DFT results

ZrPbO4 (P2/c, No. 13) by DD-r2SCANH with spin-orbit coupling → excess of the least direct gap over the band gap by DD-r2SCANH 0.17 eV
Al2ZnGeN4 (Pmn2_1, No. 31) by DD-r2SCANH with spin-orbit coupling → excess of the least direct gap over the band gap by DD-r2SCANH 0.00 eV
cubic barium zirconate (Pm-3m, No. 221) by DD-r2SCANH with spin-orbit coupling → excess of the least direct gap over the band gap by DD-r2SCANH 0.23 eV
CuPO4 (C2/c) by DD-r2SCANH with spin-orbit coupling → excess of the least direct gap over the band gap by DD-r2SCANH 0.00 eV
ScBiSr2O6 (P2_1/c, No. 14) by DD-r2SCANH with spin-orbit coupling → excess of the least direct gap over the band gap by DD-r2SCANH 0.12 eV
cesium chromate (Pnma, No. 62) by DD-r2SCANH with spin-orbit coupling → excess of the least direct gap over the band gap by DD-r2SCANH 0.03 eV
alpha-zirconium oxide phosphate (C2/m, No. 12) by DD-r2SCANH with spin-orbit coupling → excess of the least direct gap over the band gap by DD-r2SCANH 0.19 eV
silver thiophosphate (Pmn2_1, No. 31) by DD-r2SCANH with spin-orbit coupling → excess of the least direct gap over the band gap by DD-r2SCANH 0.00 eV
Ti4YLa3O14 (R-3m, No. 166) by DD-r2SCANH with spin-orbit coupling → excess of the least direct gap over the band gap by DD-r2SCANH 0.00 eV
Rb2KInF6 (Fm-3m) by DD-r2SCANH with spin-orbit coupling → excess of the least direct gap over the band gap by DD-r2SCANH 0.30 eV
hexagonal lanthanum oxide by DD-r2SCANH with spin-orbit coupling → excess of the least direct gap over the band gap by DD-r2SCANH 0.13 eV
ZnCd2Te3 (Cc, No. 9) by DD-r2SCANH with spin-orbit coupling → excess of the least direct gap over the band gap by DD-r2SCANH 0.00 eV
zircon-type scandium arsenate (I4_1/amd, No. 141) by DD-r2SCANH with spin-orbit coupling → excess of the least direct gap over the band gap by DD-r2SCANH 0.00 eV
Bi2Ca4O9 (P-3c1, No. 165) by DD-r2SCANH with spin-orbit coupling → excess of the least direct gap over the band gap by DD-r2SCANH 0.07 eV
ZrCaGe2O7 (C2, No. 5) by DD-r2SCANH with spin-orbit coupling → excess of the least direct gap over the band gap by DD-r2SCANH 0.00 eV
PdPS (Pbcn) by DD-r2SCANH with spin-orbit coupling → excess of the least direct gap over the band gap by DD-r2SCANH 0.17 eV
In2BaF8 (C2/m, No. 12) by DD-r2SCANH with spin-orbit coupling → excess of the least direct gap over the band gap by DD-r2SCANH 0.00 eV
BaTe4O9 (C2/c, No. 15) by DD-r2SCANH with spin-orbit coupling → excess of the least direct gap over the band gap by DD-r2SCANH 0.14 eV
lithium orthoantimonate (P2/c, No. 13) by DD-r2SCANH with spin-orbit coupling → excess of the least direct gap over the band gap by DD-r2SCANH 0.14 eV
ZnInGaTe4 (I-4) by DD-r2SCANH with spin-orbit coupling → excess of the least direct gap over the band gap by DD-r2SCANH 0.02 eV
MgNa2Te2 (Ibam, No. 72) by DD-r2SCANH with spin-orbit coupling → excess of the least direct gap over the band gap by DD-r2SCANH 0.00 eV
lanthanum tantalate (Pbcm, No. 57) by DD-r2SCANH with spin-orbit coupling → excess of the least direct gap over the band gap by DD-r2SCANH 0.00 eV
Cd3Se2S (Cc, No. 9) by DD-r2SCANH with spin-orbit coupling → excess of the least direct gap over the band gap by DD-r2SCANH 0.00 eV
Sn2Ba3 (P4_32_12, No. 96) by DD-r2SCANH with spin-orbit coupling → excess of the least direct gap over the band gap by DD-r2SCANH 0.13 eV